Calculated properties

HSE06 hybrid DFT gives nitrogen substituting for oxygen in amorphous InGaZnO₄ with a low density of 4.75 g/cm³ (averaged over sites) (remark: a learned potential made the glass; not checked against measurements, and a related check on crystals missed; a single hole may be bound too weakly) a transition level below conduction band (+1/0) of 1.21 eV, a transition level below conduction band (0/-1) of 0.73 eV, a transition level above valence band (+1/0) of 1.40 eV and a transition level above valence band (0/-1) of 1.87 eV.